We ran GGA-PBE on Hg1 I6 K2 Sn1 [P4/mmm] and found that its density of states N(E) averaged over approximately EF ± 0.2 eV is 0.149 states/eV per atom.
When Cu1 La1 Mo2 O6 [P4/mmm] is calculated with revPBE, the density of states N(E) averaged over approximately EF ± 0.2 eV is 0.425 states/eV per atom.
When ordered Sn0.125Ge0.875 [Cm] (under biaxial strain of +1% in the (001) plane) is calculated with GGA-PBE, the density of states N(E) averaged over approximately EF ± 0.2 eV is 0.053 states/eV per atom, the energy difference ΔE with respect to the unstrained lattice is 1.724 meV/atom and the average in-plane stress (tensile positive) is 1.058 GPa.
We ran DFT-LDA on Al2 Ir1 Rh1 [P4/mmm] (under biaxial strain of +2% in the (001) plane) and found that its density of states N(E) averaged over approximately EF ± 0.2 eV is 0.314 states/eV per atom, its mean Fermi speed is 4.107 10⁵ m/s, its energy difference ΔE with respect to the unstrained lattice is 12.38 meV/atom and its average in-plane stress (tensile positive) is 7.474 GPa.
When TaAsBr [P-6m2] is calculated with r²SCAN, the density of states N(E) averaged over approximately EF ± 0.2 eV is 0.531 states/eV per atom.
We ran GGA-PBE on Si4 Ta1 Ti2 Zr1 [Pmmm] (at p = 6 GPa) and found that its density of states N(E) averaged over approximately EF ± 0.2 eV is 0.502 states/eV per atom.
We ran GGA-PBEsol on HfTi4N5 [I4/m] (-4.5% biaxial strain in the (100) plane, other dimensions held) and found that its density of states N(E) averaged over approximately EF ± 0.2 eV is 0.383 states/eV per atom, its energy difference ΔE with respect to the unstrained lattice is 108.5 meV/atom and its average in-plane stress (tensile positive) is -43.30 GPa.
When Bi2 Cu1 Li1 S6 [R3] (+2.4% (0001) biaxial strain, out-of-plane dimension fixed) is calculated with GGA-PBEsol, the density of states N(E) averaged over approximately EF ± 0.2 eV is 0.722 states/eV per atom, the energy difference ΔE with respect to the unstrained lattice is 8.736 meV/atom and the average in-plane stress (tensile positive) is 2.730 GPa.
When Cu2 Pt1 [P-3m1] is calculated with GGA-PBEsol, the density of states N(E) averaged over approximately EF ± 0.2 eV is 0.360 states/eV per atom and the mean Fermi speed is 8.114 10⁵ m/s.
We ran GGA-PBEsol on Cu1 Mg1 Ni1 [P3m1] (fixed NiCuIn cell) and found that its density of states N(E) averaged over approximately EF ± 0.2 eV is 0.617 states/eV per atom.
When Hf1 N1 [P6_3/mmc] (under 5 GPa pressure, NiAs-type starting geometry) is calculated with GGA-PBEsol, the density of states N(E) averaged over approximately EF ± 0.2 eV is 0.368 states/eV per atom and the ΔH relative to P63/mmc is 359.6 meV/atom.
When Co3 Fe2 Pd3 [P4mm] is calculated with LAK, the density of states N(E) averaged over approximately EF ± 0.2 eV is 0.565 states/eV per atom, the spin polarization P close to the Fermi level is -51.01 % and the largest local magnetic moment (spin contribution) is 3.355 μ_B.
When Al1 I1 In1 P1 [P4mm] is calculated with SCAN, the density of states N(E) averaged over approximately EF ± 0.2 eV is 0.341 states/eV per atom and the mean Fermi speed is 5.876 10⁵ m/s.
When Sb2 Se2 Sn1 Te2 [R-3m] (under biaxial strain of +1.6% in the (0001) plane) is calculated with GGA-PBEsol, the density of states N(E) averaged over approximately EF ± 0.2 eV is 0.295 states/eV per atom and the average in-plane stress (tensile positive) is 0.896 GPa.
When SrCaRu2O6 [I-42m] (-3% uniaxial strain along [100]) is calculated with GGA-PBE, the density of states N(E) averaged over approximately EF ± 0.2 eV is 0.443 states/eV per atom, the spin polarization P close to the Fermi level is -44.80 %, the largest local magnetic moment (spin contribution) is 1.331 μ_B, the energy difference ΔE with respect to the unstrained lattice is 5.887 meV/atom and the uniaxial stress (+ tensile, − compressive) is -5.084 GPa.
When B1 Ga1 N1 P1 [P3m1] is calculated with vdW-DF-C09, the density of states N(E) averaged over approximately EF ± 0.2 eV is 0.160 states/eV per atom and the mean Fermi speed is 11.96 10⁵ m/s.
We ran vdW-DF on rutile PtO2 and found that its density of states N(E) averaged over approximately EF ± 0.2 eV is 0.617 states/eV per atom.
We ran GGA-PBEsol on Co2 Fe1 [P-6m2] (under biaxial strain of +2.4% in the (0001) plane) and found that its density of states N(E) averaged over approximately EF ± 0.2 eV is 1.446 states/eV per atom, its spin polarization P close to the Fermi level is -29.87 %, its largest local magnetic moment (spin contribution) is 2.242 μ_B, its energy difference ΔE with respect to the unstrained lattice is 12.93 meV/atom and its average in-plane stress (tensile positive) is 7.552 GPa.
We ran LDA (VWN) on SbTaAs2I2 [P-6m2] and found that its density of states N(E) averaged over approximately EF ± 0.2 eV is 0.761 states/eV per atom.
When B4 Fe1 Ni3 [Cm] is calculated with GGA-PBE, the density of states N(E) averaged over approximately EF ± 0.2 eV is 0.370 states/eV per atom, the spin polarization P close to the Fermi level is 13.68 % and the largest local magnetic moment (spin contribution) is 0.721 μ_B.
When Hf1 Te2 [P-3m1] is calculated with PBE+D3(BJ), the density of states N(E) averaged over approximately EF ± 0.2 eV is 0.295 states/eV per atom, the mean Fermi speed is 5.130 10⁵ m/s, the direction-averaged Drude plasma frequency is 2.889 eV, the intraband plasma frequency ωp (E ∥ c) is 1.889 eV, the (ρλ)_avg over directions is 32.93 10⁻¹⁶ Ω m² and the basal-plane resistivity scaling figure of merit (ρ0λ) is 25.58 10⁻¹⁶ Ω m².
We ran GGA-PBE on TiNb2MoN4 [P-3m1] and found that its density of states N(E) averaged over approximately EF ± 0.2 eV is 0.410 states/eV per atom.
We ran GGA-PBEsol on As2FeAlO6 [C2/m] and found that its density of states N(E) averaged over approximately EF ± 0.2 eV is 0.302 states/eV per atom and its spin polarization P close to the Fermi level is -61.92 %.
When a nanosheet of Hf1 S1 Te1 is calculated with GGA-PBE (remark: doubtful), the density of states N(E) averaged over approximately EF ± 0.2 eV is 0.177 states/eV per atom.